First-principles data

Within HSE06, the Hf–Ca complex (Hf_Al–Ca_Al) in wurtzite aluminum nitride (charge +1, spin 1/2, about C1 symmetry, nucleus: Al with 4 N at 1.85 to 1.94 Å, 1.94 Å from the atom with the most spin) (remark: the isotropic part lacks core polarization) is found to have an isotropic ²⁷Al hyperfine coupling a of -20.6 MHz and an axial ²⁷Al hyperfine coupling b (A∥ = a + 2b) of 0.88 MHz.

Within PBEsol on HSE06 geometries, the Ge–Al complex (Ge_Zr–Al_Zr) in monoclinic zirconia in No. 14 (charge 0, spin 1/2, about C1 symmetry, nucleus: Al with 6 O at 1.88 to 2.01 Å, part of the defect, 1.93 Å from the atom with the most spin) (remark: a lower, rearranged state exists; the isotropic part lacks core polarization) is found to have an isotropic ²⁷Al hyperfine coupling a of -20.0 MHz and an axial ²⁷Al hyperfine coupling b (A∥ = a + 2b) of 0.85 MHz.

Al on Hf's site next to Sc on Hf's site in HfZrO4 in Pc (polar orthorhombic phase, Hf and Zr in alternate (001) planes, charge -1, spin 1/2, about C1 symmetry, nucleus: Al with 6 O at 1.91 to 2.01 Å, part of the defect, 1.91 Å from the atom with the most spin) was studied in r2SCAN on HSE06 geometries (remark: this charge is never the stable one; the isotropic part lacks core polarization), where its isotropic ²⁷Al hyperfine coupling a equals -27.9 MHz and its axial ²⁷Al hyperfine coupling b (A∥ = a + 2b) equals 0.89 MHz.

Within DD-PBE0 on HSE06 geometries, the Nb–Al complex (Nb_Hf–Al_Hf) in monoclinic hafnium oxide in No. 14 (charge -1, spin 1/2, about C1 symmetry, nucleus: Al with 6 O at 1.85 to 2.11 Å, part of the defect, 3.77 Å from the atom with the most spin) (remark: the isotropic part lacks core polarization) is found to have an isotropic ²⁷Al hyperfine coupling a of 3.01 MHz and an axial ²⁷Al hyperfine coupling b (A∥ = a + 2b) of 0.49 MHz.

Within DD-PBE0 on HSE06 geometries, the Si–Cl complex (Si_Al–Cl_O) in alpha-alumina (charge +1, spin 1/2, about C1 symmetry, nucleus: Al with 5 O at 1.78 to 2.01 Å and 1 Cl at 2.12 Å, 4.1 Å from the atom with the most spin) (remark: this charge is never the stable one; the isotropic part lacks core polarization) is found to have an isotropic ²⁷Al hyperfine coupling a of 19.1 MHz and an axial ²⁷Al hyperfine coupling b (A∥ = a + 2b) of 1.50 MHz.

Within PBEsol on HSE06 geometries, the vacancy–Al complex (Vac_O–Al_La) in hexagonal lanthanum oxide (charge +1, spin 1/2, on the O site with 6 La at a mean 2.73 Å, about Cs symmetry, nucleus: Al with 4 O at 1.80 to 1.81 Å, part of the defect, 6.01 Å from the atom with the most spin) (remark: the isotropic part lacks core polarization) is found to have an isotropic ²⁷Al hyperfine coupling a of -0.64 MHz and an axial ²⁷Al hyperfine coupling b (A∥ = a + 2b) of 0.35 MHz.

Al on B's site next to Be on B's site in h-BN in P63/mmc (at the measured lattice, charge +1, spin 1, about C1 symmetry, nucleus: Al with 4 N at 1.77 to 2.01 Å, part of the defect, 1.79 Å from the atom with the most spin) was studied in DD-PBE0 on HSE06 geometries (remark: the isotropic part lacks core polarization), where its isotropic ²⁷Al hyperfine coupling a equals -23.6 MHz and its axial ²⁷Al hyperfine coupling b (A∥ = a + 2b) equals 1.96 MHz.